compound & symmetry & system & theory & remark & result & observed \\
\hline
ScYO3 & R-3 & in the ScInO3 lattice & PBEsol0 & - & calculated energy band gap 6.96 eV & ScYO3 (amorphous): band gap = 6.0 eV (film) \\
Co2AlGe2 & P-3m1 & - & DFT-HSE06 & - & bulk elastic modulus 156 GPa & - \\
IrSbP & P21/c & +1.5% biaxial strain in the (001) plane & DFT-r2SCAN & doubtful & mean electronic dielectric constant ε_∞ 18.18; mean long-wavelength refractive index 4.263 & - \\
GeSSe & P3m1 & on the lattice of HfSSe & HSE06+D3(BJ) & - & calculated minimum direct band gap 1.139 eV & - \\
Si3CO8 & P1 & - & DFT-HSE06 & doubtful: it includes the strain energy of another functional's geometry & ΔE_f -2.35 eV/atom & - \\
CaYPtGa & Amm2 & - & PET-OMAD-S (machine-learned potential) & - & G_Hill 21.86 GPa; aggregate Young's modulus Y (VRH) 58.97 GPa; Poisson's ratio ν_H in the Hill approximation 0.349; longitudinal acoustic velocity (polycrystalline average) 3.621 km/s; speed of sound (shear waves, polycrystal) 1.745 km/s; Debye temperature from elastic constants 206.1 K & - \\
Cu2CoCrO4 & C2/m & +1.2% (001) biaxial strain & DFT-r2SCAN & doubtful: the run may have ended in a false, metastable or unconverged electronic or spin state & average volume per atom 10.5 Å³ per atom & - \\
Tl2MnSnS4 & I-42m & - & DFT (LDA) & - & highest spin moment of any atom 4.283 Bohr magnetons & - \\